Computed values

Q: What does DFT-PBEsol give for Nb2Cr2CN [P4mm] (-2.25% biaxial strain parallel to (001), zero out-of-plane strain)?
A: The mean density of states in a window of roughly ±0.2 eV centred on EF is 0.360 states/eV per atom, the strain energy Es is 29.27 meV/atom and the mean in-plane stress σ∥ (positive = tensile) is -19.85 GPa.